First-principles data

the (100) tetragonal SrMnGe surface (P4/nmm) (7.9 Å film) was studied in HSE12, where its density of states within about 0.2 eV of the Fermi level equals 0.286 states/eV per atom, its spin polarisation near the Fermi level equals 15.42 % and its largest spin moment on one atom equals 3.773 μB. Within r2SCAN+rVV10, tetragonal MnAgZn (P4/nmm) is found to have a density of states within about 0.2 eV of the Fermi level of 0.533 states/eV per atom. Within PBEsol, the (010) surface of Hf2Nb2CN2 (Imm2) (8.9 Å film) is found to have a density of states within about 0.2 eV of the Fermi level of 0.434 states/eV per atom. Within PBEsol, the (110) tetragonal Hf2Au3Cu surface (P4mm) (9.8 Å film) (remark: doubtful) is found to have a density of states within about 0.2 eV of the Fermi level of 0.354 states/eV per atom. Within r2SCAN+SOC, the (11-20) trigonal PdCuSn2 surface (P-3m1) (6.1 Å film) is found to have a density of states within about 0.2 eV of the Fermi level of 0.395 states/eV per atom. Within HSE06, the (100) surface of Ag2In2Sn (P4/mbm) (4.1 Å film) (remark: doubtful) is found to have a density of states within about 0.2 eV of the Fermi level of 0.312 states/eV per atom. the (110) monoclinic Sc3Se2S2 surface (C2/m) (3.5 Å film) was studied in rev-vdW-DF2 (remark: doubtful: a missing or small moment may come from starting with too little spin, or none), where its density of states within about 0.2 eV of the Fermi level equals 0.811 states/eV per atom. the (110) cubic TiTaMoRh surface (F-43m) (6.6 Å film) was studied in HSEsol+SOC, where its density of states within about 0.2 eV of the Fermi level equals 0.550 states/eV per atom. Within HSEsol, a 2D sheet of rhombohedral Bi3S4 (R-3m) (1 layer) is found to have a density of states within about 0.2 eV of the Fermi level of 0.275 states/eV per atom. the (10-11) rhombohedral Ag3Cu2 surface (R-3m) (12.0 Å film) was studied in vdW-DF3-opt1, where its density of states within about 0.2 eV of the Fermi level equals 0.301 states/eV per atom. the (11-20) trigonal AgCu4Al3 surface (P3m1) (5.5 Å film) was studied in PBEsol (remark: doubtful: the k-mesh, or the interpolation on it, may be too coarse), where its density of states within about 0.2 eV of the Fermi level equals 0.385 states/eV per atom. Within PBEsol, the (001) cubic Sb5Se8 surface (F-43m) (5.8 Å film) is found to have a density of states within about 0.2 eV of the Fermi level of 0.348 states/eV per atom. tetragonal BaMgAg2In (I-4m2) was studied in HSE06, where its density of states within about 0.2 eV of the Fermi level equals 0.461 states/eV per atom. the (11-20) trigonal Y3AuZn2 surface (P-3m1) (12.5 Å film) was studied in PBEsol, where its density of states within about 0.2 eV of the Fermi level equals 0.868 states/eV per atom. Within HSE06, the (010) surface of CrPt5 (Cmmm) (5.8 Å film) is found to have a density of states within about 0.2 eV of the Fermi level of 0.543 states/eV per atom, a spin polarisation near the Fermi level of 26.75 % and a largest spin moment on one atom of 3.325 μB. the (100) tetragonal MoAl surface (P4/nmm) (4.8 Å film) was studied in HSE06, where its density of states within about 0.2 eV of the Fermi level equals 0.594 states/eV per atom.